Simulation summary

Sn3Pt12Cr in P4/mmm, No. 123 by PBEsol => mass per unit volume 18.21 g/cm^3, mean NN distance 2.776 Å, lattice parameter a 3.968 Å, c lattice constant 15.92 Å, average Pt-site bond length (12 nearest neighbors) 2.809 Å
cubic Hf3N4 in I-43d, No. 220, +3% (110) biaxial strain by HSE06 => mass per unit volume 12.56 g/cm^3, mean NN distance 2.165 Å, minimum first-shell distance around Hf 2.161 Å, distance from hafnium to the furthest atom in its first coordination sphere 2.625 Å, perpendicular strain ε_⊥ along the (110) normal -1.714 %; vs lab value: unstrained Hf3N4 (cubic (c-Hf3N4), I-43d): density = 13.06 g/cm³
CoCuF4 in Immm, No. 71 by PBEsol => mass per unit volume 4.875 g/cm^3, mean NN distance 1.970 Å, lattice parameter a 6.317 Å, b-axis length 6.503 Å, c lattice constant 6.584 Å, average Cu-site bond length (6 nearest neighbors) 2.053 Å
MoTa3C4 in I4/mmm, No. 139 by r2SCAN => mass per unit volume 13.04 g/cm^3, mean NN distance 2.208 Å, lattice parameter a 4.443 Å, c lattice constant 8.864 Å, average Ta-site bond length (6 nearest neighbors) 2.217 Å
Ga3AlNBi3 in Pmm2, No. 25 by r2SCAN => mass per unit volume 7.238 g/cm^3, mean NN distance 2.483 Å, lattice parameter a 3.381 Å, b-axis length 4.466 Å, c lattice constant 13.32 Å, average N-site bond length (4 nearest neighbors) 2.068 Å
Cu2Yb in Fd-3m, No. 227 by r2SCAN => mass per unit volume 10.46 g/cm^3, mean NN distance 2.711 Å, lattice parameter a 7.250 Å, average Cu-site bond length (6 nearest neighbors) 2.563 Å
PbBeNa2P2 in P3m1, No. 156 by PBEsol => mass per unit volume 4.161 g/cm^3, mean NN distance 2.591 Å, lattice parameter a 3.794 Å, c lattice constant 10.38 Å, average Pb-site bond length (3 nearest neighbors) 2.626 Å
V2SnS5Te in P3m1, No. 156 by r2SCAN+D3(BJ) => mass per unit volume 4.622 g/cm^3, mean NN distance 2.482 Å, lattice parameter a 3.404 Å, c lattice constant 18.21 Å, average V-site bond length (6 nearest neighbors) 2.481 Å
V2TaZrO6 in R3, No. 146 by r2SCAN => mass per unit volume 6.802 g/cm^3, mean NN distance 2.052 Å, lattice parameter a 5.229 Å, c lattice constant 14.54 Å, average Zr-site bond length (6 nearest neighbors) 2.140 Å
In3Cr2Hf3 in Immm, No. 71 by r2SCAN (remark: not the ground state) => mass per unit volume 10.33 g/cm^3, mean NN distance 2.898 Å, lattice parameter a 4.241 Å, b-axis length 4.368 Å, c lattice constant 17.07 Å, average Cr-site bond length (12 nearest neighbors) 2.943 Å
CaCu2SiS3Se in Cm, No. 8 by r2SCAN => mass per unit volume 3.776 g/cm^3, mean NN distance 2.263 Å, lattice parameter a 8.136 Å, b-axis length 8.599 Å, c lattice constant 6.097 Å, β (conventional cell) 130.2 deg
BaSiBi2 in Cmcm, No. 63 by r2SCAN => mass per unit volume 7.700 g/cm^3, mean NN distance 3.110 Å, lattice parameter a 4.522 Å, b-axis length 12.11 Å, c lattice constant 9.188 Å, average Si-site bond length (9 nearest neighbors) 3.236 Å